First-principles data

At the PW91 level, ordered GeTe<sub>0.5</sub>Se<sub>0.5</sub> (#6) (remark: doubtful: it includes the strain energy of another functional's geometry) shows an energy of mixing from GeTe and GeSe in the R3m structure of 16.67 meV/atom.